## amorphous InGaZnO4 of low density (5.24 g/cm³), O atom (bonded to 1 In, 1 Ga and 1 Zn; 3.65 Å from the defect) at interstitial H (charge +1; as a hydroxyl; nearest metals In at 2.6 Å, In at 2.7 Å, In at 2.7 Å, Zn at 2.7 Å and Zn at 3.6 Å)
DFT (r2SCAN) results
remark: not checked against measurements; a learned potential made the glass; without the cell's charged background, about 0.2 eV higher per unit of positive charge; with the core hole its sign may differ
initial-state O 1s binding-energy shift (relative to its element's mean in the defect-free film): 0.42 eV
initial-state O 1s binding-energy shift (relative to the same atom without the defect): 0.03 eV